Simulation summary

Mg2NiTa2O8 (C2/c), (100) surface, ending in Mg over O by r²SCAN+U => site-projected magnetic moment of the outermost Ni atoms 1.71 μB
rhombohedral lanthanum ferrite (10-11) (R-3c), top layer half a plane of LaO, then O by r²SCAN+U => site-projected magnetic moment of the outermost Fe atoms 3.67 μB
Rb₂Ni(H₂P₂O₇)₂·2H₂O (100) (P-1), top layer O, then H by r²SCAN+U => site-projected magnetic moment of the outermost Ni atoms 1.74 μB
Ag2RuF8 (C2/m), (100) surface, ending in F over Ag by r²SCAN => site-projected magnetic moment of the outermost Ru atoms 1.55 μB
La₃Mn₄Sn₄ (011) (Immm), top layer La, then Mn, Sn, Sn and Mn by r²SCAN => site-projected magnetic moment of the outermost Mn atoms 4.15 μB
F₆NiPt (0001) (R-3), top layer half a plane of Ni, then 3 F by r²SCAN+U => site-projected magnetic moment of the outermost Ni atoms 1.73 μB
Ce₅Tl₃ (110) (I4/mcm), top layer half a plane of Tl, then 2 Ce by r²SCAN => site-projected magnetic moment of the outermost Ce atoms 1.40 μB
CrN (P-6m2), (0001) surface, ending in half a plane of N over Cr by r²SCAN => site-projected magnetic moment of the outermost Cr atoms 1.50 μB